Calculated properties

MgY₄Te₅ [I4/m, tetragonal] was studied in HISS, where its density of states within about 0.2 eV of the Fermi level equals 0.474 states/eV per atom.